Calculated properties

With PBE0-D3(BJ) on r2SCAN+rVV10 geometries, we obtain for the reaction Y-O + H2O → Y-OH + H-O of one molecule with one Y-O bond in Y2Si2O7 with an amorphous structure (3-bond average, typical sites) (remark: barely checked against measurements; a learned potential made the glass; probably about 0.2 eV too low, to judge by coupled cluster on molecules; the search is unsure in glasses with a metal; many such bonds gave no path; at some sites the attacked bond doesn't fully break; at some sites the H passes by way of another atom) a transition-state energy (relative to the free gas and the empty glass) of 0.73 eV.

Calculations on the reaction N-H* + Ru(EtCp)(NC4H4) → N-Ru(EtCp)* + pyrrole (Ru(EtCp)(NC4H4) = (ethylcyclopentadienyl)(pyrrolyl)ruthenium) at a full inhibitor layer of acetic acid (bound by AcOH + NH2* → C2H3O2* + NH3; 4.3 per nm²), less one molecule per cell, on amorphous Si3N4 film surface with NH2 and NH site densities of 4.3 and 4.3 nm⁻², respectively (supercell area 1.16 nm², p_gas = 10 Pa) with transition-state theory on ωB97M-V//r2SCAN+rVV10 (remark: not checked against measurements; its edge-sharing tetrahedra may be unusually reactive; one patch of a glass that a learned potential made; the slab has a lower form; with estimated vibrations) yield a log10 of the net rate per site in s⁻¹, ignoring competing reactions (150 °C) of -20.7, a log10 of the net rate per site in s⁻¹, ignoring competing reactions (250 °C) of -16.0 and a log10 of the net rate per site in s⁻¹, ignoring competing reactions (350 °C) of -12.8.

With transition-state theory on PBEsol with r2SCAN+rVV10's prefactor, we obtain for a single Ir adatom at an A step (with a square microfacet), with Ti in every second site of its edge, of Ir(111) (remark: the same calculation in r2SCAN+rVV10 missed its lab check on barriers; the added element's arrangement is assumed) a rate per path of hopping along the step's foot (25 °C) of 3e-12 s⁻¹, a rate per path of hopping along the step's foot (100 °C) of 2.2e-07 s⁻¹, a rate per path of hopping along the step's foot (250 °C) of 0.078 s⁻¹ and a rate per path of hopping along the step's foot (400 °C) of 92 s⁻¹.

Calculations on an O atom (bonded to 2 Ga and 1 Zn; 2.73 Å from the defect) at an O vacancy holding one H (charge -1; as H on metal; the missing O was bonded to 1 In, 1 Ga and 1 Zn; nearest metals In at 1.5 Å, Ga at 1.6 Å, Ga at 2.6 Å, Ga at 3.5 Å and Ga at 3.6 Å) in amorphous InGaZnO4 with r2SCAN (remark: such values missed their lab check; a learned potential made the glass; the structure isn't a minimum in HSE06; metals trap two of the electrons, and in HSE06 such forms are almost never as stable as charge +1) yield a quadrupole coupling C_Q of ¹⁷O of 4.13 MHz and a field-gradient asymmetry η of 0.42.